Simulation summary

Crystal & Space group & Theory & Shear modulus G [GPa] & Modulus of elasticity [GPa] \\
\hline
Bi2In13Se21 & R-3 & r2SCAN+rVV10 & 15 & 40 \\
La$_{16}$ThScZn$_{18}$Si$_{18}$ & No. 174 & r2SCAN meta-GGA & 61 & 147 \\
Mg$_{25}$Sn$_2$As$_{14}$ & No. 1 & r2SCAN+rVV10 & 31 & 77 \\
Ba$_7$Mg$_2$Au$_{10}$ & No. 71 & r2SCAN meta-GGA & 16 & 41 \\
Mg$_5$InAl$_9$Te$_{20}$ & No. 1 & r2SCAN+rVV10 & 17 & 44 \\
ScNi$_4$P$_3$ & No. 123 & r2SCAN meta-GGA & 75 & 198 \\
SnGe$_2$Si & No. 33 & r2SCAN meta-GGA & 49 & 118 \\
Co$_2$O$_3$ & No. 60 & r2SCAN+U & 182 & 448 \\
ZnSeO$_3$ & No. 62 & r2SCAN+rVV10 & 50 & 130 \\
CsMo$_3$Se$_3$ & No. 176 & r2SCAN+rVV10 & 20 & 51 \\
BaPdZn & No. 129 & DFT (PBEsol) & 11 & 30 \\
Ir2Si3 & P-3m1 & r2SCAN meta-GGA & 64 & 175 \\
MnFe3Al4 & P4/mmm & r2SCAN meta-GGA & 72 & 181 \\
VPt$_8$ & No. 139 & r2SCAN meta-GGA & 89 & 239 \\
HoZnPO & No. 186 & r2SCAN meta-GGA & 65 & 163 \\
ScTaCN & No. 129 & r2SCAN meta-GGA & 208 & 496 \\
Sc$_3$TiN$_4$ & No. 65 & r2SCAN meta-GGA & 183 & 436 \\
Ti$_3$Mo$_4$PtB$_8$ & No. 47 & r2SCAN meta-GGA & 181 & 448 \\
SeO$_3$ & No. 148 & r2SCAN+rVV10 & 33 & 84 \\
LiHg$_2$GaS$_4$ & No. 31 & r2SCAN meta-GGA & 18 & 49 \\
Co$_7$OsPt$_{24}$ & No. 221 & r2SCAN meta-GGA & 96 & 255 \\
LaZnSbO & No. 129 & r2SCAN+rVV10 & 29 & 76 \\
half-Heusler ScPtSb & - & r2SCAN+rVV10 & 62 & 159 \\
TlMgB$_5$O$_{10}$ & No. 14 & r2SCAN meta-GGA & 61 & 158 \\